First-principles data

We ran PET-OMAD-S (machine-learned potential) on the (110) surface of NaAgC2 [P4/mmm] (7.9 Å film) and found that its E$_{surf}$ is 0.2 J/m2.

When RuAgCu$_{2}$(11$\bar{2}$0) surface [No. 156] (8.0 Å film) is calculated with BEEF-vdW (remark: doubtful: it includes the strain energy of another functional's geometry), the E$_{surf}$ is 1.3 J/m2.

When the (110) surface of In5Sn6 [C2/m] (16.2 Å film) is calculated with HSE (remark: doubtful: it includes the strain energy of another functional's geometry), the E$_{surf}$ is 0.3 J/m2.

We ran GGA-PBEsol on Ti$_{2}$Co$_{2}$Al(100) surface [No. 127] (13.5 Å film) and found that its E$_{surf}$ is 2.4 J/m2.

We ran GGA-PBEsol on Ir$_{3}$Zn(100) surface [No. 44] (5.4 Å film) and found that its E$_{surf}$ is 2.9 J/m2.

When Ru$_{2}$PtCuAl$_{2}$(010) surface [No. 65] (12.6 Å film) is calculated with r²SCAN, the E$_{surf}$ is 2.5 J/m2.

We ran PET-MAD-S 1.6 (machine-learned potential) on the (100) surface of W6Mo [I4/mmm] (6.3 Å film) and found that its E$_{surf}$ is 4.0 J/m2.

We ran GGA-PBEsol on AgAl(001) surface [No. 59] (9.4 Å film) and found that its E$_{surf}$ is 1.5 J/m2.

When Rh$_{3}$Sn$_{4}$(100) surface [No. 12] (6.3 Å film) is calculated with GGA-PBEsol, the E$_{surf}$ is 1.7 J/m2.

We ran HSE on the (11-20) surface of CdInAsS [R3m] (12.7 Å film) and found that its E$_{surf}$ is 0.4 J/m2.

We ran PET-OMAD-S+D3(BJ) (machine-learned potential) on YScInN$_{3}$(100) surface [No. 129] (8.3 Å film) and found that its E$_{surf}$ is 2.7 J/m2.

When Ir$_{5}$InGa$_{4}$(110) surface [No. 123] (4.2 Å film) is calculated with GGA-PBEsol, the E$_{surf}$ is 1.8 J/m2.

We ran r²SCAN on In$_{4}$GeS$_{3}$(100) surface [No. 59] (8.3 Å film) and found that its E$_{surf}$ is 0.4 J/m2.

When Ga$_{2}$BP$_{3}$(010) surface [No. 8] (16.3 Å film) is calculated with HISS (remark: doubtful: it includes the strain energy of another functional's geometry), the E$_{surf}$ is 1.0 J/m2.

We ran GGA-PBEsol on AgTeI(010) surface [No. 12] (8.4 Å film) and found that its E$_{surf}$ is 0.4 J/m2.

When the (010) surface of TiTaO4 [P2/c] (11.3 Å film) is calculated with r²SCAN+D3(BJ)-ATM (remark: doubtful: it includes the strain energy of another functional's geometry), the E$_{surf}$ is 1.6 J/m2.